First-principles data

monoclinic hafnium oxide in P21/c, defect pair of a niobium atom occupying a hafnium lattice site and an interstitial nitrogen atom (Nb_{Hf}–N_{i}), charge +2; r²SCAN; Bader charge of O (mean over 2 atoms 1.5 Å from the defect's centre): -0.90 e; Bader charge of O (one atom 2.2 Å from the defect's centre): -1.29 e; Bader charge of O (one atom 2.3 Å from the defect's centre): -1.31 e; Bader charge of O (one atom 2.4 Å from the defect's centre): -1.26 e; Bader charge of O (one atom 2.8 Å from the defect's centre): -1.30 e; Bader charge of O (one atom 2.9 Å from the defect's centre): -1.29 e
a single Hf adatom at a B step (with a triangular microfacet) of Rh(111); transition-state theory on r2SCAN+rVV10 with PBEsol's prefactor (remark: this method missed its lab check on barriers; the slab's magnetism may be an artefact); rate per path of descending the step by a hop (25 °C): 1.7e-07 s⁻¹; rate per path of descending the step by a hop (100 °C): 0.0011 s⁻¹; rate per path of descending the step by a hop (250 °C): 26 s⁻¹; rate per path of descending the step by a hop (400 °C): 6600 s⁻¹
amorphous In-Ga-Zn oxide (In:Ga:Zn = 1:3:6), O atom (bonded to 4 Zn; 3.81 Å from the defect) at an O vacancy (charge 0; the missing O was bonded to 1 Ga and 3 Zn; nearest metals Zn at 1.5 Å, Ga at 2.2 Å, Zn at 2.4 Å, Zn at 2.6 Å and Ga at 3.1 Å); LAK on r2SCAN geometries (remark: such values missed their lab check; a learned potential made the glass; it may ionize in a larger cell); quadrupole coupling C_Q of ¹⁷O: 2.11 MHz
titanium disilicide in Cmcm, vacancy-assisted platinum migration, on Ti's site, paired with a vacancy of Ti, axes a < c < b, rich limits set by the pure elements or spontaneous vacancies, ignoring other compounds; PBEsol on r2SCAN geometries (remark: the same calculation in r2SCAN missed its lab check; diffusion in real samples may be far faster); activation energy of diffusion with equilibrium vacancies (Ti-rich): 6.58 eV; activation energy of diffusion with equilibrium vacancies (Si-rich): 4.56 eV
Ru(0001) with no preadsorbed species, band of the C-C stretch of CH bonded to two C and Ru (mixed with the bend of CH bonded to two C and Ru; the 2nd highest in wavenumber of 4 such; one mode per cell) at the reacting site after the step C5H5* → C5H4* + H* (earlier: Cp is adsorbed alone), 1.0 nm² cell; r2SCAN+rVV10 (remark: not checked against measurements; the product may have lower forms); infrared intensity (per cell, field normal to the surface): 0.0 km/mol
gaseous Sn(dmamp), name: (1-dimethylamino-2-methyl-2-propoxo)tin; G0W0@ωB97X-D3(BJ)//ωB97X-D3(BJ) (remark: not checked against measurements); binding energy of occupied level 25 (counted from the highest, with levels of like energy grouped): 24.4 eV; binding energy of occupied level 26 (counted from the highest, with levels of like energy grouped): 28.9 eV; binding energy of occupied level 27 (counted from the highest, with levels of like energy grouped): 29.7 eV
α-cristobalite SiO2(101) with 4.9 single silanols per nm², band of the O-H stretch of weakly hydrogen-bonded OH bonded to Si (one mode per cell) at the reacting site before the step O-SiH2I* + H2O → O-SiH2(OH)* + HI (earlier: SiH2I2 binds at O-H and loses I as HI), 1.6 nm² cell; r2SCAN+rVV10; mean length of the stretching bonds: 0.967 Å; Cartesian force constant between the bond's two atoms (along the bond): 46.8 eV/Å²; hydrogen-bond length from H to I: 2.83 Å
Al(CH3)3 on N(CH3)2/Mo(321) at a precoverage of 3.6 N(CH3)2/nm², 1.11 nm² cell; rev-vdW-DF2 (remark: a rough estimate, and no saddle); energy to press the molecule through the layer, relative to the gas: 0.54 eV
rutile magnesium fluoride, rhodium atom occupying a magnesium lattice site (RhMg); G0W0@r2SCAN + r2SCAN relaxation energies (remark: less sure for a partly filled d or f shell; an unsure finite-size correction; the carriers may be the host's own; a charge may not be stable; the host's gap may be too narrow; not converged with the cell's size; not checked against measurements); transition level above valence band (+2/+1): 2.40 eV
tetragonal (P42/nmc) HfO2:Li with Li at a cation-site fraction of 6.25% and compensating V_O at an O-site fraction of 4.69%, stress-free, one quasi-random Hf30Li2O61 cell; r2SCAN+rVV10 (remark: the tetragonal cell is distorted, and is tetragonal only on average); effective coordination number of Li: 4.3; mean bond length of Li: 2.043 Å; effective coordination number of Hf: 6.7; mean bond length of Hf: 2.131 Å; effective coordination number of O: 3.5; mean bond length of O: 2.130 Å
clean GaN(11-20), reaction Zn(C2H5)2(g) → ZnC2H5* + C2H5* (dissociative adsorption; ZnC2H5 goes to the N atom and C2H5 to the Ga atom) at two bonded surface atoms (bare Ga and bare N), 1.14 nm² cell; r2SCAN+rVV10 (remark: its k-points omit Γ, so the gap may be too wide); calculated gap of the thin slab with its surface states (before the step): 3.10 eV; calculated gap of the thin slab with its surface states (with the products adsorbed): 2.59 eV
MoOCl* dissociation to MoO* + Cl* over Si-precovered, Si-terminated Mo3Si(110) (14.8 adatoms/nm²), 1.35 nm² cell; r2SCAN+rVV10//rev-vdW-DF2 (remark: this method puts whole depositions too far uphill; an adsorbed state may be short-lived; the surface itself rearranges; the layer rearranges into a higher form than its reference, and a lower one may exist; the layer has a lower arrangement that the search missed); reaction energy (each species adsorbed separately): 0.38 eV